DFT results

Bi2 Se1 Te2(0 1 0) slab (P2_1/m), 8.7 Å film by PET-MAD-S 1.6 (machine-learned potential) -> surface energy 0.24 J m-2
Ba1 Li2 Mn1 O8 V2 (P-3), neutral Li self-interstitial (Li_{i}), 42-atom cell, from the pure elements by r2SCAN+rVV10 (remark: doubtful: it includes the strain energy of another functional's geometry) -> energy of formation -0.04 eV
C3 Hf4 Lu2 N3 (P2/m) by DFT (PBEsol) -> DOS within ~0.4 eV of EF 0.161 states/eV per atom
Ag1 Cu5 Pt4, (101)-oriented slab, about 8 Å thick ({501} on the underlying tetragonal axes), with Ni for the outermost Cu by r2SCAN meta-GGA -> total magnetic moment per atom 0.08 μB/atom
Cd3 Se1 Te3 Zn1 (Pmm2), Sb incorporated on the Cd sublattice (SbCd) (next to 1 Se and 3 Te), 1 in 12 by r2SCAN meta-GGA -> unit-cell parameter a 4.452 Å, unit cell dimension b 8.968 Å, c-axis lattice parameter 6.474 Å, average distance from the impurity site to the 4 nearest atoms 3.023 Å, atomic volume change ΔΩ/Ω0 1.450 %
ordered PbS0.4Se0.6 (Immm) by r2SCAN meta-GGA -> enthalpy of formation -0.68 eV/atom
Cu2Al3 (P-3m1), (11-20) surface, 8.2 Å film by r2SCAN meta-GGA (remark: doubtful) -> DOS within ~0.2 eV of EF 0.232 states/eV per atom
Co3 Ir1 Ni1 (Cm) by HSEsol -> total magnetic moment per atom 1.51 μB/atom
KOsF6 (potassium hexafluoroosmate(V)) (R-3), (11-20) face, 7.5 Å film by vdW-DF-C09 -> surface energy 0.25 J m-2
Mn3Ir2Se8 (C2/m) by r2SCAN+rVV10 (remark: not the ground state) -> total magnetic moment per atom 0.85 μB/atom
SnSiGe2 (Amm2) by HSE12 -> calculated widest gap in the density of states around EF 0.719 eV, calculated electronic gap between occupied and empty levels 0.719 eV
Mg1 S2(0 0 1) slab (Pa-3), 12.1 Å film by TM -> calculated smallest valence-to-conduction band gap at the same k-point 2.837 eV